Calculated properties

* 3C-SiC [F-43m], vacancy of C next to a vacancy of Si, 3C polytype, charge 0, spin 1, about C3v symmetry, nucleus: C with 4 Si at 1.88 to 1.91 Å, 2.98 Å from the atom with the most spin, mean of 6 alike: r2SCAN on HSE06 geometries net spin on the atom (in its Voronoi cell) 0.030 electrons
* diamond cubic Si [Fd-3m], interstitial C next to interstitial O, charge +1, spin 1/2, about Cs symmetry, nucleus: C with 3 Si at 1.79 to 1.82 Å, part of the defect and with the most spin: PBEsol on HSE06 geometries (remark: sensitive to the k-mesh) net spin on the atom (in its Voronoi cell) 0.214 electrons
* monoclinic HfO2 [P21/c], Mg on Hf's site next to interstitial H, charge 0, spin 1/2, about C1 symmetry, nucleus: Hf with 7 O at 2.04 to 2.27 Å, 2.1 Å from the atom with the most spin: HSE06 (remark: this charge is never the stable one) net spin on the atom (in its Voronoi cell) -0.008 electrons, net p spin on the atom (in its PAW sphere) -0.001 electrons, net d spin on the atom (in its PAW sphere) -0.009 electrons
* β-silicon nitride, missing Si atom complexed with a C-on-Si substitution, charge 0, spin 1, about C1 symmetry, nucleus: Si with 4 N at 1.70 to 1.84 Å, 3.02 Å from the atom with the most spin: r2SCAN on HSE06 geometries (remark: the ground state is unsure) net spin on the atom (in its Voronoi cell) -0.002 electrons
* alpha-quartz silica, Mg-on-Si substitution complexed with a B-on-Si substitution, charge -2, spin 1/2, about C1 symmetry, nucleus: Si with 4 O at 1.59 to 1.62 Å, 3.48 Å from the atom with the most spin: DD-PBE0 on HSE06 geometries net spin on the atom (in its Voronoi cell) 0.001 electrons